Mg2CdZn2Te5 (I-4m2) by PET-OMAD-S (machine-learned potential) (remark: without LO-TO splitting) => highest zone-center phonon 289 cm⁻¹
AuAg8 (I4/mmm) by HSE06 (remark: doubtful: it includes the strain energy of another functional's geometry) => formation energy 0.0 eV per atom
SrAu2SnS4 (I222) by HSE06 => calculated smallest direct gap 2.330 eV
GeS2 (P42/nmc), Rh_Ge, 1 in 8 by rVV10 => substitution energy 1.6 eV
HfGe3O8 (P2/m), Ag_Ge (site 2 of 2), 1 in 12 by r²SCAN+D3(BJ) (remark: doubtful) => calculated widest gap near the Fermi level 1.148 eV
VNi2Al(110) surface (P4/mmm), 9.3 Å film by LDA (remark: doubtful: it includes the strain energy of another functional's geometry) => surface energy 2.3 J/m²
BaSrSn4O6 (Amm2) by r2SCAN => hole mass (harmonic mean over directions) 0.309 m_e
W5Mo3 (Pmm2), neutral Mo vacancy (next to 6 Mo and 2 W), 32-atom cell by HSE06 => density of states within about 0.4 eV of the Fermi level 0.406 states/eV per atom
Sr8Te5Se (C2/m) by r2SCAN => formation energy -1.7 eV per atom
Mg2Ga2S2Se3 (P-3m1), free-standing 2D crystal, 1 layer by r²SCAN+D3(BJ) => electron effective mass 0.16 electron masses
YNiIn (P31m), Hf_Y, 1 in 9 by rev-vdW-DF2 (remark: doubtful: it includes the strain energy of another functional's geometry) => substitution energy 0.5 eV
Pt5NiAl9 (P3m1) by HSE06 => density of states within about 0.4 eV of the Fermi level 0.168 states/eV per atom